* La2Ir4CuAs3 (P-4m2), neutral As interstitial, 30-atom cell: HISS mean density of states in a window of roughly ±0.4 eV centred on EF 0.288 states/eV per atom
* Mo2 Nb3 W1(100) (Cmmm), film 9.0 angstroms in thickness: MACE-MPA-0 (machine-learned potential) (remark: doubtful: the cells may differ in a second way, such as a distortion that only some of them made, so their differences needn't come from the stated change) surface energy σ 2.6 J m⁻²
* Sc3RuAg2 (P4/mmm): PET-OMAD-S (machine-learned potential) volume 18 A^3/atom
* C3 Hf5 N4 Zr2 (Cm), Se at the N position (site 3 of 4), site fraction 1/12: TM mean density of states in a window of roughly ±0.4 eV centred on EF 0.255 states/eV per atom
* Al1 C2 In1 V4 (P-6m2): DFT (PBEsol) elastic tensor component C33 313.5 GPa, elastic tensor component C44 135.4 GPa, Poisson's ratio (Voigt–Reuss–Hill average) 0.209, polycrystalline longitudinal sound velocity 7.472 km/s, vt (polycrystal) 4.530 km/s, Debye temperature ΘD from the average sound velocity 645.0 K
* Sn4Ge4SeSTe6 (P-1): AM05 (remark: doubtful: it includes the strain energy of another functional's geometry) mixing energy relative to Sn₂Ge₂SeTe₃ and Sn₂Ge₂STe₃ in the C2/m structure 0.765 meV/atom
* C1 Rb1 (Pnma), neutral H interstitial, Rb-rich case, periodic cell with 32 atoms: PET-OMat-S+D3(BJ) (machine-learned potential) formation enthalpy 0.0 eV
* Cu2 Hg1 Mg15 Rh3 (C2/m): DFT (r2SCAN) polycrystalline longitudinal sound velocity 4.759 km/s, vt (polycrystal) 2.454 km/s, Debye temperature ΘD from the average sound velocity 305.1 K
* Br5 Cs2 Mo1 O1(100) (I4mm), film 15.0 angstroms in thickness: DFT (PBEsol) net spin moment 0.1 Bohr magnetons per atom
* Al6 Sc2 Y1(10-10) (P6/mmm), film 20.1 angstroms in thickness: HSE12s (remark: doubtful: it includes the strain energy of another functional's geometry) surface energy σ 1.3 J m⁻²
* Al3 Fe2 Mn1 (P2/m): MS0 net spin moment 0.5 Bohr magnetons per atom
* Ta1 W5 (C2/m): DFT-LDA (remark: doubtful: it includes the strain energy of another functional's geometry) E_form -0.1 eV atom⁻¹
* Cu2 P2 Sn1(11-20) (P-3m1), film 3.8 angstroms in thickness: hybrid DFT (HSE06) calculated electronic band gap 0.0 eV
* Ru1 V2(10-11) (P-3m1), film 10.7 angstroms in thickness: hybrid DFT (HSE06) calculated electronic band gap 0.0 eV
* SnO₂ (tin dioxide) (Pnma), (001) surface, film 11.3 angstroms in thickness: HISS electron affinity (EA) 6.1 eV [experimental value: SnO2 (P42/mnm): electron affinity = 4.45 eV]
* delafossite copper indium oxide (R-3m), Rh at the In position, site fraction 1/7: MACE-MPA-0 (machine-learned potential) substitutional energy 2.3 eV
* Y4NiPd2PtAs4 (Pm): MACE-MPA-0 (machine-learned potential) arithmetic mean of the Voigt and Reuss shear moduli 40.85 GPa, VRH-averaged elastic modulus E 108.1 GPa, maximum zone-centre vibrational frequency of the computational cell 232.8 cm⁻¹, mixing energy relative to Y₂NiPdAs₂ and Y₂PdPtAs₂ in the Pmc21 structure 8.361 meV/atom, Poisson's ratio (Voigt–Reuss–Hill average) 0.324, polycrystalline longitudinal sound velocity 4.482 km/s
* BaAg2SnS3Se (P1): DFT (PBEsol) volume 25 A^3/atom
* AgNiO₂ (silver nickelate), (100) thin film, ~10 Å thick, indexed on the ordered crystal's axes: DFT-LDA mean density of states in a window of roughly ±0.2 eV centred on EF 0.543 states/eV per atom, spin polarization P close to the Fermi level 5.33 %, largest atomic spin magnetic moment 0.552 μB
* Ag2 Co1 Sc6 (Amm2), Y at the Sc position (site 2 of 4), site fraction 1/18: BEEF-vdW (remark: doubtful: it includes the strain energy of another functional's geometry) substitutional energy 0.4 eV
* La2TaNbO8 (P2), P substituting for O (site 1 of 4), 6.25% P: DFT (r2SCAN) lattice parameter a 5.393 Å, lattice parameter b 5.847 Å, lattice parameter c 5.509 Å, mean nearest-neighbor distance dNN of the dopant site 2.438 Å, lattice volume change on a per-atom basis 4.278 %
* Ag3 In6 Sr2(10-10) (P-62m), film 14.6 angstroms in thickness: AM05 (remark: doubtful: it includes the strain energy of another functional's geometry) surface energy σ 0.7 J m⁻²
* Cd5 S2 Se4 Zn1 (Cm), neutral native Zn interstitial, 36-atom host supercell, chemical potentials taken from the elemental phases: r²SCAN+D3(BJ)-ATM formation enthalpy 2.2 eV
* Ba1 Ga1 Ni1 Pd1(11-20) (R3m), film 4.3 angstroms in thickness: MACE-MPA-0 (machine-learned potential) surface energy σ 0.8 J m⁻²